dissociative electron attachment to gas-phase MoF5(OH) producing MoF5⁻ and OH
functional: CCSD(T)//ωB97X-D3(BJ)
remark: not checked against measurements; a large triples correction
thermochemical threshold energy at 0 K: -0.50 eV

amorphous indium-zinc oxide (5:1 In:Zn), In atom (bonded to 6 O; 3.40 Å from the defect) at interstitial H (charge -1; as a hydroxyl; nearest metals In at 2.5 Å, In at 2.6 Å, In at 2.6 Å, In at 2.7 Å and In at 3.0 Å)
functional: DFT-r2SCAN
remark: not checked against measurements; a learned potential made the glass; it may ionize in a larger cell; metals trap two of the electrons, and in HSE06 such forms are almost never as stable as charge +1; includes a lasting rearrangement of the glass; without the cell's charged background, about 0.2 eV higher per unit of positive charge; with the core hole its sign may differ
initial-state In 1s binding-energy shift (relative to its element's mean in the defect-free film): 0.41 eV
initial-state In 1s binding-energy shift (relative to the same atom without the defect): 0.10 eV

intermetallic K3Au5In in Imma, #74, r2SCAN-optimized geometry with lattice parameters a < c < b
functional: HSE06 + Boltzmann transport with a constant relaxation time
remark: the same calculation in r2SCAN missed its lab check on Hall coefficients for a constant mean free path
ordinary weak-field Hall coefficient at 295 K (negative if electron-like) (field along a): -17.6 ×10⁻¹⁰ m³/C
ordinary weak-field Hall coefficient at 295 K (negative if electron-like) (field along b): -7.19 ×10⁻¹⁰ m³/C
ordinary weak-field Hall coefficient at 295 K (negative if electron-like) (field along c): -0.427 ×10⁻¹⁰ m³/C
ordinary weak-field Hall coefficient at 295 K (negative if electron-like) (averaged over directions): -8.39 ×10⁻¹⁰ m³/C

bare (110) face of tungsten, reaction WCl5 → WCl4* + Cl* at a full inhibitor layer of (dimethylamino)trimethylsilane (bound by SiMe3(NMe2) → SiC5H14N* + ½ H2; 2.0 per nm²), less one molecule per cell,, 1.48 nm² slab cell, gas phase at 10 Pa
functional: transition-state theory on rev-vdW-DF2//r²SCAN+rVV10
remark: not checked against measurements; from a constrained structure, not a true saddle; with estimated vibrations
Arrhenius activation energy of the reaction from the adsorbed state (400 °C): 0.25 eV
log10 of the rate constant of the reaction from the adsorbed state in s⁻¹ (400 °C): 11.3
log10 of the forward rate per site in s⁻¹, ignoring the reverse reaction (400 °C): 4.0

WSe2/MoSe2/WSe2 van der Waals heterostructure with the bottom-to-top stacking sequence AbA/BcB/CaC, bottom-up stacking notation, uppercase anions, strained into a commensurate 1×1 cell
functional: DFT (LDA)
remark: not checked against measurements
spacing between the facing atomic planes of layers 1 and 2 (from the bottom): 3.056 Å
spacing between the facing atomic planes of layers 2 and 3 (from the bottom): 3.066 Å

gas-phase ion-pair formation e⁻ + IrMeF2 → IrMeF⁺ (rearranged) + F⁻ + e⁻
functional: B2GP-PLYP-D3(BJ)//ωB97X-D3(BJ)
remark: not checked against measurements
thermochemical threshold energy at 0 K: 9.46 eV

CO adsorbate on clean α-quartz SiO2(0001), siloxane-terminated, associative (non-dissociative) adsorption at 0.70 nm⁻²
functional: ωB97M-V//r²SCAN+rVV10
remark: not checked against measurements
adsorption energy (negative if bound): -0.13 eV

interstitial Ga in organosilicate glass (SiCOH) with a methyl-to-Si ratio of 1, charge state 0, averaged over the lowest-energy site in each cell
functional: PBEsol on r²SCAN geometries
remark: not checked against measurements; the glass is a bond-switching model
solution energy (against bulk Ga): 2.67 eV
solution energy (against a free Ga atom): -0.39 eV

titanium in P63/mmc, #194, O diffusing interstitially, fastest diffusion direction, nearly isotropic, p(O2) = 1 bar, assuming a dilute solution and no compound formation
functional: PBEsol + harmonic transition-state theory on rescaled r²SCAN geometries and vibrations
remark: the same calculation in r2SCAN missed its lab check on diffusivities; beyond the dilute limit, so only a formal value
log10 of the permeability in atoms/(m s) (100 °C): 66.8
log10 of the permeability in atoms/(m s) (400 °C): 45.0
log10 of the permeability in atoms/(m s) (800 °C): 35.0

electron-impact fragmentation of CH2CN gas into the anion CN⁻ and the cation CH2⁺, parent molecule: cyanomethyl radical
functional: B2GP-PLYP-D3(BJ)//ωB97X-D3(BJ)
remark: not checked against measurements
thermochemical threshold energy at 0 K: 12.26 eV

tritantalum pentanitride in Cmcm, #63, C_{N} center, Wyckoff 4c, CN = 4 (Ta), d_avg = 2.14 Å
functional: DFT-HSE06
remark: an unsure finite-size correction; not checked against measurements
transition level above valence band (+5/-1): 1.26 eV
transition level below conduction band (+5/-1): 1.01 eV

a free-standing (001) film of 6 cation layers cut from tetragonal (P42/nmc) Hf0.5Zr0.5O2, indexed on a 3.6 × 3.6 × 5.2 Å cell, Hf and Zr in alternate planes, with 2 HF taken up on each face per 26 Å² cell
functional: HSE06 on r²SCAN+rVV10 geometries
remark: not checked against measurements; it may have no barrier to the lower form; sensitive to the arrangement of H; only metastable
magnitude of the difference between its faces' vacuum levels: 0.00 eV
change in ionisation energy from the bare film (from the bulk band edge, mean of both faces): -0.14 eV

gaseous CH3CH2CHCH2CHCH2
functional: ωB97M-V//ωB97X-D3(BJ)
remark: not checked against measurements
adiabatic electron affinity: 0.16 eV

aqueous-phase [Cu(OH)2(H2O)3], square pyramidal, doublet
functional: ωB97M-V/SMD//B3LYP-D4 with 12 explicit outer waters
mean total intrinsic atomic orbital charge on the outer waters: -0.11 e

monoclinic hafnium(IV) oxide in P21/c, #14, V_{O}–Nb_{Hf} pair, 4-fold Hf-coordinated O site, mean distance 2.20 Å, total magnetic moment 2 μB for q = -1 and 1 μB for q = -2
functional: DFT-HSE06
remark: such barriers missed their lab check, and real ones can be far lower
classical capture barrier from the configuration-coordinate curves (electron capture at charge -1): 0.07 eV
Marcus capture barrier (electron capture at charge -1): 0.07 eV

gas-phase reaction BiCl3 + H2O → BiCl2(OH) + HCl
functional: PBE0-D3(BJ)
remark: not checked against measurements
reaction enthalpy at 298 K: 61.4 kJ/mol
reaction entropy at 298 K and 1 bar: 7 J/(mol K)

CH2C* → CHC* + H* on Mo(111)
functional: harmonic transition-state theory on optB88-vdW//rev-vdW-DF2
remark: the same calculation in rev-vdW-DF2 missed its lab check on barriers
log10 of the forward rate constant in s⁻¹ (200 °C): 9.7
log10 of the forward rate constant in s⁻¹ (300 °C): 10.2
log10 of the forward rate constant in s⁻¹ (400 °C): 10.6
log10 of the backward rate constant in s⁻¹ (300 °C, per site at unit coverages): 4.0

diamond cubic Si in Fd-3m, interstitial Ca, charge +1, spin 1/2, about C3v symmetry, nucleus: Si with 4 Si at 2.35 to 2.36 Å, 8.07 Å from the atom with the most spin, mean of 6 alike
functional: DFT-HSE06
remark: probably depends on the cell's size; the isotropic part lacks core polarization
isotropic ²⁹Si hyperfine coupling a: -14.1 MHz
axial ²⁹Si hyperfine coupling b (A∥ = a + 2b): -0.17 MHz

wurtzite GaN in P63mc, Ni on Ga's site, neutral, 3 unpaired electrons, 1e20 defects/cm³, 300 K, relaxation-time approximation
functional: r²SCAN + T-matrix and Boltzmann transport
remark: this method missed its lab check; leaves out scattering by the defect's spin or reorientation
phonon frequency (below which 50% of the heat is carried): 3.2 THz
phonon mean free path (below which 50% of the heat is carried): 410 nm

gaseous Ir(allyl), name: (allyl)iridium
functional: ωB97M-V without VV10//ωB97X-D3(BJ)
remark: not checked against measurements
mean static electronic polarizability: 11.1 Å³

Si0.5Ge0.5(100)-(2×1), with one H on each dimer atom, etch step (*Ge)2Si(OH)2 + H2O(g) → (*Ge)Si(OH)3 + *GeH (H2O breaking the Si-Ge back bond; once the site has reacted with 1 H2O), at the Si that starts bonded to O at 1.64, O at 1.65, Ge at 2.38 and Ge at 2.39 Å, whose 2.38 Å bond breaks, 1.22 nm² cell
functional: transition-state theory on r²SCAN+rVV10
remark: this method missed its lab check on barriers; one random arrangement of the alloy
log10 of the rate of crossing the barrier in s⁻¹ (from the gas at 1 Torr, per free site, 25 °C): -9.3
log10 of the rate of crossing the barrier in s⁻¹ (from the gas at 1 Torr, per free site, 250 °C): -4.6
log10 of the rate of crossing the barrier in s⁻¹ (from the gas at 1 Torr, per free site, 600 °C): -2.0
log10 of the rate constant of crossing the barrier in s⁻¹ (from the adsorbed state, 25 °C): -6.4
log10 of the rate constant of crossing the barrier in s⁻¹ (from the adsorbed state, 250 °C): 1.4
log10 of the rate constant of crossing the barrier in s⁻¹ (from the adsorbed state, 600 °C): 5.6

4H-carborundum in P63mc, #186, Ru_{C} center, 2a site, CN = 4 (Si), d_avg = 1.89 Å
functional: DFT-r2SCAN
remark: the spin is unsure
local moment on the Ru atom (charge +3, in its PAW sphere): 0.82 μB
local moment on the Ru atom (charge +2, in its PAW sphere): 1.34 μB
local moment on the Ru atom (charge +1, in its PAW sphere): 0.77 μB
local moment on the Ru atom (charge -1, in its PAW sphere): 0.03 μB

Ru(0001) with 1 ML of H in fcc sites, Cl atom (bonded to 3 Ru of the surface) of reacted Cl2 (split into 2 × Cl (on Ru)), at a coverage of 0.99/nm²
functional: RPBE ΔSCF on r²SCAN+rVV10 geometries
remark: not checked against measurements; other products may be lower
core-level Cl 2p3/2 binding-energy shift (relative to Cl bonded to Cl in gaseous Cl2, after adding the adsorbate-free surface's work function): -4.33 eV

copper in Fm-3m, #225, F bound to a monovacancy, fluorine with 12 Cu in its first coordination shell
functional: DFT-r2SCAN
Bader charge of F: -0.74 e
Bader volume of F: 9.9 Å³

initially clean Ni(110) after adsorption of 23.6 H atoms per nm², 0.68 nm² supercell
functional: r²SCAN+rVV10
remark: its electronic state is in doubt
mean Bader charge (added H bonded to 2 Ni): -0.20 e
mean H-Ni bond length (added H bonded to 2 Ni): 1.596 Å

isolated neutral H–Ba atom pair, lowest-lying state found, unrestricted orbitals
functional: scalar-relativistic CCSD(T)
remark: unlike r2SCAN's
net number of unpaired spins (0.05 Å apart): 1
net number of unpaired spins (0.07 Å apart): 1

adsorbate-free Co (0001) facet, C atom (bonded to 3 H and Si; one of 3 alike) of intact adsorbed SiMe3(NMe2), at a coverage of 1.19/nm²
functional: r²SCAN ΔSCF on r²SCAN+rVV10 geometries
remark: not checked against measurements
initial-state part of the C 1s shift (relative to C bonded to 3 H and Si in gaseous SiMe3(NMe2), after adding the adsorbate-free surface's work function): 1.49 eV

isolated neutral Ni–Pb atom pair, state: lowest found, ratio: interaction energy / unscreened nuclear repulsion energy
functional: scalar-relativistic r²SCAN
remark: not checked against measurements
screening function (0.35 Å apart): 0.0856
screening function (0.4 Å apart): 0.0670
screening function (0.45 Å apart): 0.0533
screening function (0.5 Å apart): 0.0427
screening function (0.6 Å apart): 0.0271
screening function (0.7 Å apart): 0.0176

isolated neutral F–Ge atom pair, most stable electronic state found, E = 0 for the dissociated atoms
functional: scalar-relativistic CCSD(T)
remark: not checked against measurements
interaction energy (0.15 Å apart): 9671.6 eV
interaction energy (0.2 Å apart): 5528.5 eV
interaction energy (0.25 Å apart): 3524.9 eV
interaction energy (0.3 Å apart): 2349.8 eV
interaction energy (0.35 Å apart): 1584.5 eV
interaction energy (0.4 Å apart): 1098.8 eV

titanium trialuminide in I4/mmm, #139, Al randomly substituted for Ti, D0₂₂-type, defect concentration 48% on the titanium sublattice, 12.0 per 100 sites overall
functional: DFT-PBEsol
remark: a cell changed shape, which a film might not allow
density: 3.10 g/cm³
volume change from the perfect crystal with as many sites (uncertain by 0.5 points or more): 2.2 %

wurtzite-phase AlN(0001) layer between two nickel (110) contacts held at the same potential, 8 cation planes thick, fcc Ni strained to fit the film, abrupt single-domain model, at the interface that the polarization points away from
functional: r²SCAN+rVV10
remark: not checked against measurements
distance from the film's outermost cations to the electrode's first plane: 2.31 Å
buckling of the electrode's first plane: 0.22 Å
Bader charge of the nearer half of the electrode: 3.08 e/nm²
mean magnetic moment in the electrode's first plane: 0.83 μB
mean Bader charge of the film's outermost N: -2.10 e
greatest height of the film's N beyond its outermost cations: 0.64 Å

isolated neutral Sn–Te atom pair, state: lowest found, ratio: interaction energy / unscreened nuclear repulsion energy
functional: scalar-relativistic r²SCAN
remark: not checked against measurements
screening function (0.8 Å apart): 0.0159
screening function (0.9 Å apart): 0.0114
screening function (1 Å apart): 0.00804
screening function (1.1 Å apart): 0.00564
screening function (1.2 Å apart): 0.00397
screening function (1.3 Å apart): 0.00281